| Compound | Case | Theory | Remark | Result |
|---|---|---|---|---|
| In-doped Si3Ge (P-4m2, 3.12% of Ge sites substituted, 3.8×10²⁰ cm⁻³) | ordered alloy, periodic array of neutral dopants, at the undoped r2SCAN lattice, no spin-orbit coupling | TASK on r2SCAN geometries | not checked against measurements | doping-induced shift of the lowest sublevel of the split valence band edge -0.475 eV; Bloch spectral weight of the lowest level of the split VBM 14 %; doping-induced shift of the second-lowest sublevel of the split valence band edge 0.134 eV; weight of the second-lowest split VBM level in the spectral function 85 % |
| Pb-doped 4H-SiC (P6₃mc, 1.3×10²¹ cm⁻³, 2.78% of Si sites substituted) | periodic array of neutral dopants, site beside 4 C (hexagonal), at the undoped r2SCAN lattice, site symmetry 3m, no spin-orbit coupling | HSE06 on r2SCAN geometries | not checked against measurements; another form is close in energy, and other methods may prefer it | doping-induced shift of the lowest sublevel of the split valence band edge -0.398 eV; Bloch spectral weight of the lowest level of the split VBM 18 %; doping-induced shift of the second-lowest sublevel of the split valence band edge 0.087 eV; weight of the second-lowest split VBM level in the spectral function 78 % |
| crystalline SiGe (F-43m) containing 6.25 Zn_Ge impurities per hundred Ge sites (1.5×10²¹ cm⁻³) | ordered alloy, periodic array of neutral dopants, at the undoped r2SCAN lattice, no spin-orbit coupling | HSE06 on r2SCAN geometries | not checked against measurements | doping-induced shift of the lowest sublevel of the split valence band edge -0.879 eV; Bloch spectral weight of the lowest level of the split VBM 12 %; doping-induced shift of the second-lowest sublevel of the split valence band edge 0.415 eV; weight of the second-lowest split VBM level in the spectral function 86 % |
| heavily doped Ge (Fd-3m) with V substituting for 1.56% of the host atoms (6.8×10²⁰ cm⁻³) | periodic array of neutral dopants, at the undoped r2SCAN lattice, no spin-orbit coupling, conduction band edge taken at L | r2SCAN meta-GGA | not checked against measurements | shift due to doping of the lowest-energy majority-spin level arising from the splitting of the valence band maximum (VBM) -0.167 eV; majority-spin spectral weight of the lowest VBM sublevel 81 %; dopant-induced shift ΔE of the second-lowest sublevel of the majority-spin valence-band edge 1.253 eV; spectral weight of the next-to-lowest majority-spin level formed by the splitting of the top of the valence band 7 % |
| iron-doped 2H-WSe2 (P63/mmc) at a doping level of 6.7×10²⁰ atoms/cm³ (4.17% W-site substitution) | bulk layered crystal, periodic array of neutral dopants, at the undoped r2SCAN+rVV10 lattice, site symmetry -6m2, no spin-orbit coupling | r2SCAN on r2SCAN+rVV10 geometries | not checked against measurements; another form is close in energy, and other methods may prefer it; the valence band edge is ill-defined | shift due to doping of the lowest-energy majority-spin level arising from the splitting of the valence band maximum (VBM) -0.174 eV; majority-spin spectral weight of the lowest VBM sublevel 68 %; dopant-induced shift ΔE of the second-lowest sublevel of the majority-spin valence-band edge 0.546 eV; spectral weight of the next-to-lowest majority-spin level formed by the splitting of the top of the valence band 28 % |